DFT results

AlInN5Sc3 (Imm2); optB88-vdW (remark: doubtful: it includes the strain energy of another functional's geometry); enthalpy of mixing ΔH_mix from the Immm end members Al2Sc3N5 and In2Sc3N5: 41.45 meV per atom